| formula | system | functional | remark | shortest Ge-S distance (Ge with 5 neighbors) [Å] | longest Ge-S distance (Ge with 5 neighbors) [Å] |
|---|---|---|---|---|---|
| an SnS-type monolayer of GeS | at +4% strain along the zigzag axis with the other axis held, uniform polarization reversal at fixed lattice, at the transition state | r2SCAN+rVV10 | not checked against measurements | 2.32 | 3.44 |